DFT results

SiO2 on 4H-SiC(11-20), C atom (bonded to 1 O at 1.45 Å and 3 Si at 1.86 to 1.92 Å; 2.2 Å from the defect's centre; 0.7 Å into the 4H-SiC from the interface) at a Si dangling bond (backed by three C) with added F (charge 0; 0.2 Å into the 4H-SiC from the interface) in a stack by hybrid DFT (HSE06) (remark: one small model of the interface) → ground-state intrinsic atomic orbital (IAO) charge on the carbon atom -0.61 e